DFT results

(101) surface of α-cristobalite SiO2 with 4.9 Q³ silanols/nm², band of the O-H stretch of weakly hydrogen-bonded OH bonded to Si (the higher in wavenumber of 2 such; 4 modes per cell), A_cell = 1.6 nm²
functional: PBEsol
remark: not checked against measurements
infrared intensity (per cell, field normal to the surface): 4.5 km/mol